Calculated properties

Compound, Symmetry, Method, Mean atomic volume [Å³ per atom]
Ta2Pd4Hg3, C2/m, PBEsol, 16.7